Simulation summary

crystal	space group	method	energy of mixing ΔE_mix (reference states: ZnTe and ZnS, both in space group F-43m) [meV per atom]
Zn2TeS	P-4m2, No. 115	DFT (PBE)	61.76